Relaxed structures from a DFT study of an ordered monolayer of the carboxylic acid C12H24O3 (R-COOH → RCOO* + ½ H2, R = 11-hydroxyundecyl) on bare Ag(111)

They can include metastable forms, forms that only their symmetry keeps from distorting, and reference structures, such as a clean host or a free molecule. Many lattices were held, and may come from another functional. Learned potentials proposed many of the starting structures, and made any amorphous part.

A slab (20 Ag, 24 C, 46 H and 6 O atoms), relaxed in rev-vdW-DF2 with the first 10 atoms held:
96
Lattice="-7.2064 2.4964 0 0 -4.9927 0 0 0 42" pbc="T T F"
Ag -2.882 -3.328 1
Ag 0 -3.328 1
Ag -4.324 -0.832 1
Ag -1.441 -0.832 1
Ag -5.765 1.664 1
Ag -1.441 -4.161 3.354
Ag -5.765 -1.664 3.354
Ag -2.883 -1.664 3.354
Ag 0 -1.664 3.354
Ag -4.324 0.832 3.354
Ag -4.328 -2.536 5.72
Ag -1.459 -2.519 5.738
Ag -5.782 -0.04 5.709
Ag -2.903 -0.027 5.711
Ag -0.022 -0.008 5.722
Ag -4.365 -0.89 8.026
Ag -5.803 1.638 7.987
Ag -2.924 -3.383 8.099
Ag -0.029 -3.346 8.101
Ag -1.468 -0.884 8.054
O -2.235 0.257 9.981
O -0.194 -2.601 10.232
O -4.078 -1.045 10.24
O -5.788 1.504 10.159
C -3.077 -0.416 10.69
C -6.563 0.698 10.764
C -2.814 -0.471 12.181
H -1.805 -3.566 12.317
H -1.894 -1.067 12.314
C -6.445 0.69 12.278
H -5.404 -2.42 12.379
H -5.575 0.046 12.502
H -3.537 -3.477 12.646
H -7.128 -2.291 12.686
H -0.115 -2.317 12.705
H -3.632 -1.031 12.661
C -2.634 0.905 12.826
C -6.243 2.074 12.894
C -2.375 0.779 14.329
C -5.993 1.986 14.399
H -1.465 0.173 14.494
H -1.402 -2.3 14.611
H -4.995 -1.099 14.629
H -5.092 1.372 14.583
H -3.197 0.203 14.795
H -3.139 -2.269 14.897
H -6.73 -1.037 14.918
H -6.823 1.435 14.882
C -2.232 -2.879 15.058
C -5.831 -1.656 15.092
C -1.986 -3.042 16.559
C -5.583 -1.79 16.594
H -1.084 -3.661 16.719
H -4.682 -2.407 16.764
H -0.996 -1.143 16.853
H -4.593 0.113 16.872
H -2.819 -3.617 17.007
H -6.417 -2.358 17.051
H -2.731 -1.095 17.14
H -6.33 0.163 17.155
C -1.831 -1.716 17.301
C -5.429 -0.457 17.32
C -1.583 -1.877 18.801
C -5.188 -0.624 18.819
H -0.69 -2.509 18.962
H -4.289 -1.248 18.978
H -0.577 0.014 19.047
H -4.185 1.264 19.135
H -2.424 -2.435 19.255
H -6.024 -1.198 19.261
H -2.305 0.08 19.362
H -5.922 1.323 19.423
C -1.406 -0.544 19.523
C -5.026 0.693 19.574
C -1.136 -0.663 21.024
C -4.778 0.489 21.067
H -0.14 -3.739 21.197
H -0.239 -1.283 21.2
H -3.916 -0.19 21.202
H -3.631 -2.698 21.395
H -1.872 -3.685 21.498
H -1.967 -1.205 21.513
H -5.64 -0.032 21.523
C -0.967 -4.288 21.682
H -5.355 -2.504 21.715
C -4.511 -3.207 21.827
C -0.712 -4.334 23.185
C -4.243 -3.47 23.298
H -6.937 -2.291 23.399
H -3.608 0.624 23.415
H -1.6 -2.666 23.745
H -1.471 0.02 23.681
O -0.683 -3.023 23.772
H -5.187 1.334 23.84
O -3.56 -2.314 23.861
H -3.716 -2.3 24.823

A slab (20 Ag, 24 C, 46 H and 6 O atoms), relaxed in rev-vdW-DF2 with the first 10 atoms held:
96
Lattice="-7.2064 2.4964 0 0 -4.9927 0 0 0 42" pbc="T T F"
Ag -2.882 -3.328 1
Ag 0 -3.328 1
Ag -4.324 -0.832 1
Ag -1.441 -0.832 1
Ag -5.765 1.664 1
Ag -1.441 -4.161 3.354
Ag -5.765 -1.664 3.354
Ag -2.883 -1.664 3.354
Ag 0 -1.664 3.354
Ag -4.324 0.832 3.354
Ag -4.353 -2.52 5.741
Ag -1.463 -2.533 5.697
Ag -5.77 -0.038 5.723
Ag -2.912 -0.017 5.719
Ag -0.005 -0.049 5.715
Ag -0.044 -3.375 7.986
Ag -1.474 -0.847 7.993
Ag -2.914 -3.374 8.072
Ag -4.341 -0.895 8.116
Ag -5.813 1.597 8.104
O -3.363 -2.262 10.079
O -5.291 0.449 10.077
O -7.099 -0.928 10.183
O -1.6 -0.833 10.199
C -2.411 -1.662 10.706
C -6.09 -0.345 10.69
H -1.722 -3.014 12.141
H -5.246 -1.672 12.059
C -5.78 -0.703 12.131
C -2.216 -2.023 12.169
H -0.423 -0.855 12.433
H -3.994 0.482 12.379
H -3.203 -2.189 12.63
H -6.732 -0.922 12.641
C -4.945 0.306 12.91
H -5.468 1.281 12.923
C -1.376 -1.025 12.963
H -1.889 -0.046 12.97
H -4.148 -1.121 14.327
C -4.695 -0.159 14.345
H -0.571 -2.437 14.392
C -1.119 -1.475 14.401
H -2.956 -3.919 14.709
H -6.585 2.27 14.724
H -5.663 -0.378 14.834
H -2.081 -1.687 14.904
H -4.476 -3.193 15.235
C -0.336 -0.455 15.23
C -3.921 0.843 15.198
H -0.898 -4.495 15.257
H -3.093 -0.594 16.586
C -3.666 0.352 16.622
H -6.684 0.639 16.635
C -0.06 -0.917 16.661
H -1.966 -3.36 16.997
H -5.574 -2.113 17.015
H -4.63 0.1 17.103
H -1.018 -1.172 17.153
C -2.919 -3.63 17.489
H -3.504 -2.692 17.544
C -6.526 -2.381 17.511
H -7.118 -1.447 17.549
H -2.03 -0.06 18.856
C -2.634 0.865 18.905
H -5.624 1.218 18.898
C -6.241 2.136 18.937
H -0.982 -2.784 19.263
H -4.599 -1.503 19.313
H -3.584 0.578 19.393
H -7.19 1.838 19.42
C -1.918 -3.091 19.767
H -2.539 -2.177 19.824
C -5.54 -1.812 19.805
H -6.164 -0.9 19.859
H -0.932 -4.446 21.141
C -1.598 -3.566 21.184
H -4.597 -3.206 21.157
C -5.231 -2.302 21.221
H -0.031 -2.113 21.553
H -3.613 -0.905 21.568
H -2.524 -3.919 21.675
H -6.162 -2.624 21.723
C -0.965 -2.463 22.029
H -1.64 -1.588 22.05
C -4.524 -1.255 22.084
H -5.171 -0.368 22.216
H -3.538 -2.728 23.32
C -4.126 -1.805 23.449
C -0.672 -2.859 23.473
H -7.034 -1.069 23.525
H -1.544 -3.38 23.914
H -5.017 -2.067 24.048
O -3.268 -0.904 24.187
O -0.306 -1.723 24.269
H -1.13 -1.21 24.406
H -3.822 -0.211 24.59

A slab (20 Ag, 24 C, 46 H and 6 O atoms), relaxed in rev-vdW-DF2 with the first 10 atoms held:
96
Lattice="-7.2064 2.4964 0 0 -4.9927 0 0 0 42" pbc="T T F"
Ag -2.882 -3.328 1
Ag 0 -3.328 1
Ag -4.324 -0.832 1
Ag -1.441 -0.832 1
Ag -5.765 1.664 1
Ag -1.441 -4.161 3.354
Ag -5.765 -1.664 3.354
Ag -2.883 -1.664 3.354
Ag 0 -1.664 3.354
Ag -4.324 0.832 3.354
Ag -4.329 -2.543 5.717
Ag -1.472 -2.518 5.741
Ag -5.787 -0.035 5.696
Ag -2.888 -0.036 5.725
Ag -0.031 -0.016 5.718
Ag -4.368 -0.875 7.988
Ag -5.799 1.653 7.989
Ag -2.931 -3.396 8.108
Ag -0.031 -3.374 8.069
Ag -1.462 -0.894 8.116
O -0.515 -2.226 10.056
O -2.409 0.468 10.094
O -4.225 -0.9 10.186
O -5.955 1.692 10.194
C -3.217 -0.322 10.7
C -6.77 0.862 10.691
H -2.389 -1.652 12.075
C -2.921 -0.683 12.145
H -6.085 -0.503 12.115
C -6.582 0.486 12.15
H -1.137 -4.493 12.415
H -4.791 1.654 12.436
H -0.364 -2.183 12.606
H -3.879 -0.903 12.645
C -2.093 0.321 12.938
H -2.615 -3.697 12.952
H -6.261 -2.536 12.971
C -5.748 1.478 12.957
H -1.309 -1.116 14.352
C -1.853 -0.153 14.372
H -4.959 0.048 14.377
C -5.502 1.012 14.391
H -3.756 -2.749 14.739
H -0.111 -3.923 14.756
H -2.826 -0.373 14.853
H -6.469 0.802 14.886
C -1.081 -4.15 15.236
C -4.72 -2.973 15.232
H -1.632 -3.191 15.272
H -5.273 -2.015 15.263
H -0.271 -0.602 16.627
H -3.895 0.593 16.632
C -0.839 -4.646 16.663
C -4.463 1.542 16.661
H -2.757 -2.172 17.027
H -6.339 -0.884 17.063
H -1.809 0.096 17.134
H -5.428 1.298 17.145
C -0.094 -3.642 17.543
C -3.712 -2.436 17.52
H -0.671 -2.7 17.592
H -4.294 -1.496 17.571
H -2.836 -3.861 18.891
C -3.432 -2.931 18.938
H -6.431 -2.574 18.917
C -7.036 -1.649 18.964
H -1.769 -1.6 19.305
H -0.788 -4.437 19.435
H -4.386 -3.21 19.425
H -5.379 -0.322 19.368
C -2.709 -1.903 19.805
H -3.323 -0.984 19.868
C -6.328 -0.624 19.851
H -6.94 0.295 19.912
H -1.745 -3.285 21.165
C -2.399 -2.396 21.218
H -5.41 -2.045 21.196
C -6.032 -1.132 21.264
H -0.811 -0.972 21.622
H -4.394 0.238 21.625
H -3.332 -2.743 21.7
H -6.97 -1.444 21.758
C -1.753 -1.317 22.086
H -2.415 -0.434 22.126
C -5.313 -0.099 22.136
H -5.948 0.797 22.268
H -4.348 -1.584 23.376
C -1.472 -1.757 23.519
C -4.928 -0.656 23.501
H -0.652 -2.493 23.553
H -2.362 -2.257 23.949
H -5.825 -0.909 24.096
O -4.066 0.236 24.246
O -1.065 -0.655 24.345
H -1.87 -0.117 24.498
H -4.617 0.936 24.643

A slab (12 Ag, 12 C, 23 H and 3 O atoms), relaxed in rev-vdW-DF2 with the first 6 atoms held:
50
Lattice="-4.3238 2.4964 0 0 -4.9927 0 0 0 42" pbc="T T F"
Ag 0 -3.328 1
Ag -1.441 -0.832 1
Ag -2.882 1.664 1
Ag -2.883 -1.664 3.354
Ag 0 -1.664 3.354
Ag -1.441 0.832 3.354
Ag -4.305 -2.502 5.725
Ag -1.444 -2.49 5.738
Ag -2.893 0 5.742
Ag -2.874 -3.322 8.095
Ag -1.429 -0.861 8.051
Ag -4.295 -0.81 8.074
O -0.704 -4.524 9.928
O -2.739 1.368 10.353
C -1.676 0.787 10.715
H -3.688 -2.063 12.093
H -1.591 -0.728 12.178
C -1.512 0.376 12.166
H -2.358 0.773 12.75
C -0.165 -4.206 12.766
H -0.096 -3.1 12.795
H -0.036 -0.893 14.115
C -4.295 -2.285 14.169
H -2.132 -2.188 14.158
H -0.806 -4.465 14.825
C -2.97 -1.894 14.821
H -2.912 -0.791 14.909
H -2.822 1.363 16.104
C -2.769 -2.526 16.198
H -0.608 -2.414 16.194
H -3.61 -2.242 16.86
C -1.448 -2.143 16.863
H -1.4 -1.041 16.973
H -1.29 -3.901 18.115
C -1.241 -2.799 18.228
H -3.405 -0.19 18.217
H -2.081 -2.53 18.897
C -4.243 0.078 18.891
H -4.194 1.179 19.005
H -4.087 -1.683 20.143
H -1.861 -0.466 20.218
C -4.03 -0.583 20.253
H -0.532 -2.801 20.933
C -2.696 -0.203 20.893
H -2.652 0.891 21.039
H -2.498 -1.988 22.102
C -2.475 -0.888 22.228
O -1.192 -0.469 22.747
H -3.285 -0.62 22.935
H -0.947 -1.071 23.473

A slab (12 Ag, 12 C, 23 H and 3 O atoms), relaxed in rev-vdW-DF2 with the first 6 atoms held:
50
Lattice="-4.3238 2.4964 0 0 -4.9927 0 0 0 42" pbc="T T F"
Ag 0 -3.328 1
Ag -1.441 -0.832 1
Ag -2.882 1.664 1
Ag -2.883 -1.664 3.354
Ag 0 -1.664 3.354
Ag -1.441 0.832 3.354
Ag -1.452 -2.483 5.737
Ag -2.877 0.01 5.727
Ag -4.309 2.482 5.739
Ag -4.319 -0.823 8.026
Ag -1.458 -0.834 8.065
Ag -2.891 1.663 8.126
O -1.207 -0.352 10.197
O -2.348 -3.376 10.296
C -1.613 0.7 10.79
H -0.224 -3.441 12.129
C -1.118 -4.091 12.219
H -0.068 -0.969 12.283
H -1.869 -3.503 12.772
C -0.752 -0.397 12.933
H -1.66 -1.02 13.044
H -3.512 -2.063 14.175
C -0.108 -0.172 14.299
H -3.439 0.405 14.342
H -0.779 0.43 14.945
C -4.084 1.015 15.005
H -0.684 -2.075 15.149
H -2.459 -3.202 16.206
H -2.409 -0.727 16.362
C -3.386 1.202 16.351
C -3.045 -0.12 17.035
H -4.027 1.811 17.019
H -3.974 -0.707 17.178
H -1.41 0.63 18.24
H -1.374 -1.887 18.371
C -2.341 0.046 18.381
C -2.008 -1.285 19.051
H -2.975 0.652 19.057
H -2.939 -1.87 19.183
H -0.374 -0.557 20.27
H -0.322 -3.069 20.357
C -1.305 -1.143 20.401
C -0.974 -2.49 21.04
H -1.93 -0.542 21.09
H -1.897 -3.089 21.155
H -3.691 0.717 22.327
C -0.297 -2.379 22.402
H -3.575 -1.554 22.528
O -0.026 -3.666 22.978
H -0.951 -1.861 23.123

A slab (12 Ag, 12 C, 23 H and 3 O atoms), relaxed in rev-vdW-DF2 with the first 6 atoms held:
50
Lattice="-4.3238 2.4964 0 0 -4.9927 0 0 0 42" pbc="T T F"
Ag 0 -3.328 1
Ag -1.441 -0.832 1
Ag -2.882 1.664 1
Ag -2.883 -1.664 3.354
Ag 0 -1.664 3.354
Ag -1.441 0.832 3.354
Ag -0.001 -4.982 5.721
Ag -2.877 0 5.724
Ag -1.455 -2.506 5.758
Ag -2.87 -3.312 8.11
Ag -4.31 -0.834 8.056
Ag -1.479 -0.799 8.054
O -0.05 -0.825 9.952
O -3.976 -0.525 10.317
C -0.13 -1.903 10.66
H -1.811 -1.217 11.751
H -1.813 -3.732 11.925
C -0.888 -1.785 11.971
C -1.212 -3.123 12.626
H -0.291 -1.14 12.643
H -0.276 -3.691 12.782
H -2.884 -2.386 13.791
H -2.908 0.09 13.935
C -1.951 -2.962 13.953
H -1.34 -2.349 14.645
C -2.288 0.7 14.621
H -1.354 0.121 14.772
H -3.936 1.44 15.812
H -3.981 -1.077 15.945
C -3.006 0.855 15.96
H -2.38 -3.534 16.645
C -3.348 -0.475 16.626
H -2.42 -1.063 16.768
H -0.662 -2.226 17.83
C -4.057 -0.318 17.971
H -0.719 0.255 17.958
C -0.075 -4.145 18.637
H -3.424 0.284 18.651
H -3.474 -2.244 18.766
H -1.674 -3.365 19.87
H -1.824 -0.895 19.931
C -0.769 -3.992 19.99
C -1.16 -0.337 20.616
H -0.102 -3.448 20.684
H -0.254 -0.957 20.755
H -2.738 0.5 21.841
C -1.87 -0.172 21.953
O -2.412 -1.406 22.462
H -1.669 -1.998 22.685
H -1.185 0.287 22.694

A slab (28 Ag, 24 C, 46 H and 6 O atoms), relaxed in rev-vdW-DF2 with the first 14 atoms held:
104
Lattice="-10.089 -2.4964 0 0 -4.9927 0 0 0 42" pbc="T T F"
Ag -7.206 -5.825 1
Ag -4.324 -5.825 1
Ag -8.648 -3.328 1
Ag -5.765 -3.328 1
Ag -2.882 -3.328 1
Ag 0 -3.328 1
Ag -1.441 -0.832 1
Ag -8.648 -6.657 3.354
Ag -7.206 -4.161 3.354
Ag -4.324 -4.161 3.354
Ag -1.441 -4.161 3.354
Ag -5.765 -1.664 3.354
Ag -2.883 -1.664 3.354
Ag 0 -1.664 3.354
Ag -8.674 -5.009 5.687
Ag -2.925 -4.992 5.742
Ag -7.226 -2.51 5.716
Ag -1.485 -2.507 5.695
Ag -0.036 -0.042 5.728
Ag -5.778 -4.999 5.759
Ag -4.364 -2.498 5.765
Ag -7.264 -5.864 8.017
Ag -0.045 -3.381 8.009
Ag -8.703 -3.337 8.047
Ag -5.795 -3.287 8.12
Ag -2.912 -3.348 8.078
Ag -1.464 -0.849 8.074
Ag -4.366 -5.791 8.164
O -8.165 -4.58 9.914
O -2.071 -2.128 9.995
O -3.964 -5.941 10.425
O -6.208 -3.519 10.354
C -7.147 -4.308 10.664
C -2.959 -1.625 10.791
H -8.286 -6.757 11.5
H -6.116 -5.584 11.979
C -7.076 -5.034 11.993
H -3.864 -3.789 12.081
H -9.198 -5.419 12.197
C -8.245 -5.973 12.28
C -2.771 -1.922 12.272
H -1.759 -2.332 12.419
H -4.83 -2.452 12.691
H -6.972 -4.271 12.784
C -3.832 -2.92 12.765
H -2.85 -0.976 12.837
H -9.348 -3.365 13.225
C -8.134 -6.616 13.659
H -7.177 -2.178 13.731
H -0.159 -4.51 13.918
H -4.757 -5.196 13.976
C -9.29 -2.566 13.99
H -2.59 -3.901 14.248
C -3.576 -3.397 14.197
H -8.078 -5.826 14.433
C -4.664 -4.354 14.689
H -5.641 -3.832 14.661
H -3.506 -2.528 14.88
H -0.267 -2.456 15.004
H -8.197 -3.73 15.447
C -9.161 -3.186 15.38
C -0.21 -1.638 15.749
H -1.176 -1.099 15.677
H -5.65 -1.689 15.78
H -3.474 -5.446 16.134
C -4.445 -4.913 16.094
H -9.098 -2.379 16.136
C -5.566 -5.861 16.519
H -6.533 -5.321 16.474
H -4.363 -4.081 16.82
H -1.249 -4.004 16.793
C -0.062 -2.231 17.15
H -9.185 -5.264 17.219
H -2.164 -2.642 17.438
H -6.617 -3.214 17.547
C -1.198 -3.178 17.528
C -5.396 -1.466 17.915
H -0.002 -1.41 17.891
H -4.435 -2.019 17.961
H -7.497 -6.845 18.249
C -6.538 -2.405 18.3
H -2.276 -5.518 18.549
H -5.314 -5.649 18.664
C -1.073 -3.761 18.937
H -0.115 -4.307 19.03
H -3.197 -4.148 19.179
H -7.634 -4.751 19.28
C -2.238 -4.69 19.283
C -6.394 -3.019 19.692
H -1.01 -2.942 19.679
H -5.443 -3.584 19.752
C -7.557 -3.949 20.037
H -8.507 -3.385 20.004
H -6.324 -2.213 20.445
H -3.326 -1.843 20.374
C -2.158 -5.273 20.689
H -1.213 -0.846 20.818
O -3.293 -1.105 21.011
C -7.411 -4.591 21.402
H -2.165 -4.466 21.44
H -6.437 -5.115 21.476
O -8.502 -5.52 21.571
H -7.438 -3.815 22.193
H -8.438 -5.918 22.457

A slab (28 Ag, 24 C, 46 H and 6 O atoms), relaxed in rev-vdW-DF2 with the first 14 atoms held:
104
Lattice="-5.7651 -4.9927 0 1.4413 -7.4891 0 0 0 42" pbc="T T F"
Ag -4.324 -10.818 1
Ag -2.882 -8.321 1
Ag 0 -8.321 1
Ag -4.324 -5.825 1
Ag -1.441 -5.825 1
Ag -2.882 -3.328 1
Ag 0 -3.328 1
Ag -4.324 -9.153 3.354
Ag -1.441 -9.153 3.354
Ag -2.883 -6.657 3.354
Ag 0 -6.657 3.354
Ag -4.324 -4.161 3.354
Ag -1.441 -4.161 3.354
Ag 0 -1.664 3.354
Ag -2.893 -9.984 5.731
Ag -4.363 -7.483 5.712
Ag -1.465 -7.478 5.703
Ag 1.408 -7.467 5.705
Ag -2.915 -4.964 5.74
Ag -0.04 -4.985 5.708
Ag -1.466 -2.501 5.727
Ag -4.33 -10.814 8.041
Ag -2.934 -8.293 8.039
Ag -0.066 -8.293 8.007
Ag -1.546 -5.811 8.036
Ag -4.384 -5.816 8.063
Ag -0.026 -3.354 8.071
Ag -2.924 -3.281 8.178
O 0.535 -4.845 10.006
O -0.741 -1.207 10.072
O -1.331 -6.111 10.248
O -2.224 -2.912 10.349
C -0.251 -5.615 10.683
C -1.298 -2.142 10.755
H -3.633 -11.692 11.607
H -4.576 -8.008 11.566
H -4.637 -6.291 11.974
H -3.657 -9.993 12.064
C 0.165 -5.955 12.102
C -0.775 -2.329 12.171
C -4.087 -10.977 12.317
C -5.009 -7.284 12.28
H -0.304 -6.917 12.363
H -1.181 -3.273 12.563
H -0.298 -5.2 12.767
H -1.209 -1.519 12.789
H -2.543 -8.251 13.167
H -3.149 -4.504 13.283
H -2.651 -6.558 13.649
C -3.719 -11.357 13.75
C -4.545 -7.612 13.699
H -1.836 -10.307 13.779
C -3.028 -7.569 13.893
H -4.915 -8.616 13.984
H -5.554 -4.875 13.983
C -3.655 -3.832 14.004
H -5.018 -6.911 14.415
H -4.225 -10.669 14.457
H -0.599 -8.576 14.865
H -1.248 -4.833 14.986
C -2.618 -7.946 15.318
H -0.729 -6.884 15.347
C -3.269 -4.212 15.433
H -2.995 -8.96 15.55
H -1.392 -3.139 15.453
C -1.113 -7.897 15.573
H -3.645 -5.227 15.661
C -1.764 -4.152 15.692
H -3.127 -7.271 16.033
H -3.787 -3.535 16.141
H -0.16 -1.429 16.529
H 0.643 -5.144 16.633
C -0.73 -8.28 17.002
H 1.16 -7.228 17.013
C -1.365 -4.513 17.124
H 0.523 -3.45 17.098
H -1.113 -9.29 17.232
C -0.664 -0.75 17.245
C 0.147 -4.46 17.349
H -1.737 -5.525 17.369
H -1.234 -7.602 17.719
H -1.87 -3.832 17.835
H -3.21 -10.499 18.197
H -3.983 -6.683 18.164
H -4.182 -4.992 18.615
H -3.249 -8.815 18.715
C -0.257 -1.127 18.669
C 0.582 -4.827 18.77
C -3.662 -9.816 18.939
C -4.511 -6.014 18.868
H -0.617 -2.144 18.905
H 0.181 -5.826 19.024
H 0.668 -7.951 19.387
H 0.116 -4.129 19.492
C -3.207 -10.239 20.333
C -4.054 -6.313 20.284
O -2.732 -5.734 20.444
H -2.966 -3.798 20.404
O -3.221 -2.847 20.439
H -4.014 -7.399 20.472
H -3.687 -11.197 20.608
H -4.75 -5.866 21.02
H -3.545 -9.497 21.081
H -2.32 -6.098 21.249

A slab (28 Ag, 24 C, 46 H and 6 O atoms), relaxed in rev-vdW-DF2 with the first 14 atoms held:
104
Lattice="-10.089 -2.4964 0 0 -4.9927 0 0 0 42" pbc="T T F"
Ag -7.206 -5.825 1
Ag -4.324 -5.825 1
Ag -8.648 -3.328 1
Ag -5.765 -3.328 1
Ag -2.882 -3.328 1
Ag 0 -3.328 1
Ag -1.441 -0.832 1
Ag -8.648 -6.657 3.354
Ag -7.206 -4.161 3.354
Ag -4.324 -4.161 3.354
Ag -1.441 -4.161 3.354
Ag -5.765 -1.664 3.354
Ag -2.883 -1.664 3.354
Ag 0 -1.664 3.354
Ag -5.816 -4.998 5.7
Ag -2.903 -5.009 5.705
Ag -7.234 -2.488 5.746
Ag -4.361 -2.52 5.692
Ag -0.042 -0.019 5.714
Ag -8.682 -5.018 5.774
Ag -1.456 -2.52 5.752
Ag -4.369 -5.855 7.972
Ag -8.689 -3.343 8.034
Ag -2.951 -3.363 8.072
Ag -0.083 -3.367 8.138
Ag -5.84 -3.296 8.051
Ag -1.556 -0.867 8.082
Ag -7.242 -5.783 8.168
O -9.496 -7.188 10.022
O -4.954 -3.812 10.057
O -6.394 -5.556 10.305
O -1.172 -1.101 10.301
C -5.387 -4.861 10.661
C -0.047 -0.626 10.654
H -9.093 -4.745 11.479
H -2.751 -4.28 11.494
H -7.531 -2.78 11.646
H -4.207 -1.354 11.57
C -9.45 -3.76 11.847
C -4.595 -5.35 11.864
C -3.452 -4.453 12.33
C -8.285 -2.969 12.431
H -3.844 -3.461 12.617
H -0.13 -1.492 12.605
H -5.312 -5.546 12.679
H -8.637 -6.963 12.751
H -0.827 -4.029 13.239
H -2.312 -1.072 13.201
H -7.298 -4.691 13.287
H -5.722 -2.735 13.431
C -2.707 -5.077 13.51
C -7.647 -3.692 13.615
C -1.561 -4.218 14.047
C -6.48 -2.912 14.217
H -3.42 -5.278 14.334
H -1.951 -3.224 14.34
H -8.408 -3.879 14.397
H -6.835 -1.909 14.527
H -9.06 -6.316 15.043
H -0.471 -0.861 14.953
H -5.45 -4.597 15.103
C -0.861 -4.859 15.246
H -3.92 -2.591 15.224
C -5.824 -3.6 15.411
C -9.812 -6.519 15.83
H -1.61 -5.055 16.039
C -4.676 -2.788 16.008
H -0.115 -3.033 16.138
H -6.585 -3.791 16.192
H -5.056 -1.793 16.316
H -8.737 -3.182 16.712
H -7.256 -6.128 16.845
H -3.601 -4.445 16.89
C -9.132 -7.188 17.025
H -2.137 -2.383 17.019
C -4.002 -3.46 17.203
C -8.002 -6.358 17.63
H -9.888 -7.402 17.805
C -2.879 -2.619 17.806
H -8.4 -5.382 17.968
H -4.758 -3.677 17.981
H -3.287 -1.647 18.145
H -6.884 -3.02 18.462
H -5.443 -5.946 18.631
H -1.756 -4.266 18.64
H -0.32 -2.186 18.756
C -7.304 -2.054 18.803
C -2.169 -3.296 18.977
C -6.192 -6.188 19.406
C -1.047 -2.431 19.552
H -8.047 -2.311 19.581
H -6.613 -5.227 19.756
H -2.904 -3.544 19.767
H -1.461 -1.471 19.911
H -5.078 -2.857 20.24
H -9.998 -6.586 20.353
C -5.485 -1.879 20.561
C -0.302 -3.11 20.685
O -4.42 -6.008 21.013
O -9.309 -4.743 21.094
H -6.201 -2.072 21.386
H -0.988 -3.299 21.537
H -8.761 -5.222 21.741
H -3.886 -1.505 21.665
